Calculated properties

The reaction [CH3O3S]* + MoCl5 → Cl* + [CH3O3S]MoCl4 at a full inhibitor layer of methanesulfonic acid (bound by MeSO3H + OH* → CH3SO3* + H2O; 3.4 per nm²) on amorphous SiO2 with 4.1×10¹⁴ OH/cm² (lateral cell area 1.45 nm², under 10 Pa of gas) was studied in transition-state theory on optB88-vdW//r2SCAN+rVV10 (remark: not checked against measurements; a structure isn't fully relaxed; from a constrained structure, not a true saddle; one patch of a glass that a learned potential made; the slab has a lower form; with estimated vibrations), where its k_B T² d ln k/dT for the reaction from the adsorbed state at 400 °C equals 1.14 eV, its log10 k_fwd (k_fwd in s⁻¹, adsorbed reactant) at 400 °C equals 4.7, its log10(k_rev/s⁻¹) at 400 °C equals 6.3 and its log10 of the reaction probability per surface collision at 400 °C equals -7.2.